Simulation summary

r2SCAN gives O interstitial defect in the vicinity of the monoclinic HfO$_{2}$(001)/a-SiO$_{2}$ interface (0.1 Å into the amorphous SiO2 from interface 2, bonded to 2 Si at charge 0, bonded to 2 Si at charge -2, Fermi level at the VBM of monoclinic HfO2, against O2 molecules) (remark: one site in one model; the defect moves or rebonds away from this site; not checked against measurements) a formation energy (charge 0) of 1.51 eV.
HSE06 gives interstitial O in amorphous In-Ga-Zn-O with an In:Ga:Zn atomic ratio of 2:1:3 (at a site where it rests at charge 0 as a peroxide ion, with O bonded to Zn at 2.01 Å, Ga at 2.13 Å, Zn at 2.39 Å, and O bonded to Zn at 1.98 Å, Zn at 2.09 Å, In at 2.50 Å, Fermi level at the conduction band minimum, against ½O2) (remark: a learned potential made the glass; not checked against measurements, and a related check on crystals missed; one site in one model) a formation energy (charge 0) of 0.60 eV.
r2SCAN gives (N$_{2}$)_i in a-In$_{2}$O$_{3}$ (at a site beside a void where it rests at charge 0 as an N2 molecule, with N bonded to no metal, and N bonded to In at 2.53 Å, In at 2.64 Å, Fermi level at the conduction band minimum, against N2 gas) (remark: a learned potential made the glass; not checked against measurements; without dispersion; one site in one model; includes a lasting rearrangement of the glass) a formation energy (charge 0) of 1.17 eV.
HSE06 gives interstitial-type O defect near the boundary of non-crystalline Al$_{2}$O$_{3}$ on non-crystalline InGa$_{3}$Zn$_{2}$O$_{8}$ (4.4 Å into the amorphous InGa3Zn2O8 from interface 1, bonded to 1 In + 2 O at charge +2, bonded to 1 Ga + 1 In + 1 Zn at charge -2, Fermi level at the VBM of amorphous InGa3Zn2O8, against O2 molecules) (remark: one site in one model; the defect moves or rebonds away from this site; its depth differs with its charge; not checked against measurements) a formation energy (charge -1) of 2.98 eV and a formation energy (charge -2) of 4.22 eV.
HSE06 predicts that oxygen vacancy in amorphous mixed In–Sc oxide, metal ratio In:Sc = 5:1 (averaged over 3 sites with 4 In neighbours around the O site, E$_{F}$ at the CBM, relative to ½O$_{2}$) (remark: a learned potential made the glass; not checked against measurements; at some sites another trap is over 1 eV lower) has a formation energy (charge 0) of 3.31 eV.
optB88-vdW//rev-vdW-DF2 predicts that Al(CH3)3Cl adsorbed on Al/Cu-terminated θ-CuAl2(101) (remark: the same calculation in rev-vdW-DF2 missed its lab check) has a formation energy (against Al(s), CH4(g), HCl(g) and H2(g)) of -0.45 eV.
HSE06 gives O_i near the SiO$_{2}$/Si$_{0.5}$Ge$_{0.5}$(001) interface, Si$_{0.5}$Ge$_{0.5}$ strained to Si (0.8 Å into the Si0.5Ge0.5 from interface 2, bonded to 2 Si at charge 0, bonded to 2 Si at charge -2, Fermi level at the VBM of Si0.5Ge0.5, against O2 molecules) (remark: one site in one model; the defect moves or rebonds away from this site; not converged with the cell's size; not checked against measurements) a formation energy (charge 0) of -4.08 eV.
PBEsol on r²SCAN geometries predicts that the neutral V$_{\mathrm{Si}}$ defect in RuSi [No. 221] (remark: not checked against measurements) has a formation energy (against bulk Si) of 0.92 eV.
r²SCAN+rVV10//rev-vdW-DF2 gives C$_{2}$H$_{5}$/Ru(0001) precovered with p-cymene at a density of 0.6 nm⁻² (1.59 nm² cell, cymene: p-cymene) (remark: the same calculation in rev-vdW-DF2 missed its lab check on clean surfaces) a formation energy (against CH4(g) and H2(g)) of 0.82 eV.
rev-vdW-DF2 predicts that Cp adsorbed on Rh(100) (remark: this method missed its lab check) has a formation energy (against CH4(g) and H2(g)) of 3.15 eV.
rev-vdW-DF2 predicts that SiH$_{3}$ adsorbed on the C$_{6}$H$_{6}$-precovered, Si-terminated C54-TiSi$_{2}$(111) surface (1.7 C$_{6}$H$_{6}$/nm²) (simulation cell of 1.82 nm² in the surface plane) (remark: this method missed its lab check on clean surfaces) has a formation energy (against SiH4(g) and H2(g)) of -0.46 eV.
RPBE//rev-vdW-DF2 predicts that cyclo[C(CH$_{3}$)(SiI$_{2}$)CHCHCHCH] on the Si-terminated (021) surface of ZrSi$_{2}$ (c < a < b setting) (remark: the same calculation in rev-vdW-DF2 missed its lab check; some starts fell apart, so it may be short-lived) has a formation energy (against CH4(g), SiH4(g), HI(g) and H2(g)) of 6.78 eV.
HISS predicts that an As vacancy near the interface of Al2O3 on In-terminated InAs(001) (5.1 Å into the InAs from interface 1, the upper cation-terminated (001) face of InAs against Al2O3, at a site bonded to 4 In, Fermi level at the VBM of InAs, against grey As) (remark: one site in one model; the defect moves or rebonds away from this site; not checked against measurements) has a formation energy (charge -3) of 6.76 eV.
r²SCAN+rVV10//rev-vdW-DF2 gives NH adsorbed on Mo(321) precovered with 14.4 NH per nm² (1.11 nm² cell) (remark: the same calculation in rev-vdW-DF2 missed its lab check on clean surfaces; the search may have missed a lower arrangement of the layer) a formation energy (against NH3(g) and H2(g)) of -0.44 eV and a change in adsorption energy from the clean surface (positive if weaker) of 1.00 eV.
r²SCAN+rVV10 predicts that a near-interfacial O vacancy in the am-Al$_{2}$O$_{3}$/SnO(001) heterostructure (site with bonds to 3 Al in the amorphous Al$_{2}$O$_{3}$ layer, 6.1 Å from interface 2, E$_{F}$ at the top of the SnO valence band, with respect to O$_{2}$ molecules) (remark: one site in one model; not converged with the cell's size; not checked against measurements) has a formation energy (charge 0) of 6.44 eV.
rev-vdW-DF2 predicts that SiCl$_{3}$/Si-terminated NiSi$_{2}$(111) with an Ni precoverage of 15.6 nm⁻² (simulation cell of 1.15 nm² in the surface plane) (remark: this method missed its lab check on clean surfaces) has a formation energy (against HCl(g), SiH4(g) and H2(g)) of -4.12 eV and a change in adsorption energy from the clean surface (positive if weaker) of -0.80 eV.